Calculated properties

Task: estimate the DFT-r2SCAN result for the 119Sn nuclear gamma resonance (NGR) spectrum of cubic Sn12Ag4Ca in Im-3, No. 204.
Answer: isomer shift against CaSnO3 or SnO2 (Sn) 2.35 mm/s, quadrupole splitting (Sn) 0.53 mm/s, field gradient Vzz (Sn) -5.93 ×10²¹ V/m² and field gradient's asymmetry (Sn) 0.69

Q: What does r2SCAN+rVV10 give for the 119Sn nuclear gamma resonance (NGR) spectrum of tetragonal SnMnTl2Te4 in I-42m, No. 121?
A: The isomer shift against CaSnO3 or SnO2 (Sn) is 1.89 mm/s, the quadrupole splitting (Sn) is 0.00 mm/s, the field gradient Vzz (Sn) is 0.04 ×10²¹ V/m² and the field gradient's asymmetry (Sn) is 0.00.